First-principles data

When the (100) face of Zr2Sn intermetallic (Pnma, #62) (8.9 Å thick film) is calculated with r²SCAN+SOC, the surface energy σ is 1.68 J m⁻².
When the (001) face of LaIrIn2 intermetallic (Cmcm, #63) (4.1 Å thick film) is calculated with SevenNet-l3i5 (machine-learned potential), the surface energy σ is 0.85 J m⁻².
When the (001) face of niobium molybdenum germanide Nb6Mo5Ge (Immm, #71) (6.8 Å thick film) is calculated with PET-OMat-S (machine-learned potential), the surface energy σ is 2.72 J m⁻².
When the (10-10) face of TaWCo4 intermetallic (P6_3mc, #186) (8.1 Å thick film) is calculated with DFT (r2SCAN), the surface energy σ is 3.16 J m⁻².
We ran DFT (PBEsol) on the (100) face of CdZn2SeTe2 (I-4m2, #119) (8.6 Å thick film) and found that its surface energy σ is 0.29 J m⁻².
When the (100) surface of YRh2Zn4 (P42/mnm) (3.7 Å film) is calculated with BEEF-vdW (remark: doubtful: it includes the strain energy of another functional's geometry), the surface energy σ is 1.23 J m⁻².
When the (100) surface of PdAg3 (Pmmn) (7.0 Å film) is calculated with PET-OMat-S (machine-learned potential), the surface energy σ is 0.85 J m⁻².
We ran SOGGA on the (10-10) face of Y4PdZn2Al intermetallic (R-3m, #166) (7.2 Å thick film) (remark: doubtful: it includes the strain energy of another functional's geometry) and found that its surface energy σ is 1.41 J m⁻².
We ran hybrid DFT (HSE06) on the (11-20) face of Ni3GeSi (P-6m2, #187) (9.5 Å thick film) (remark: doubtful: it includes the strain energy of another functional's geometry) and found that its surface energy σ is 1.71 J m⁻².
When the (100) face of RhCo2 intermetallic (P4/nmm, #129) (6.5 Å thick film) is calculated with PET-OMat-S (machine-learned potential), the surface energy σ is 2.33 J m⁻².
We ran TM on the (001) face of rubidium chromium chloride Rb2CrCl4 (I4/mmm, #139) (7.9 Å thick film) (remark: doubtful: it includes the strain energy of another functional's geometry) and found that its surface energy σ is 0.12 J m⁻².
We ran DFT (PBEsol) on the (11-20) face of Mn6CN2 (P-31m, #162) (9.4 Å thick film) and found that its surface energy σ is 2.73 J m⁻².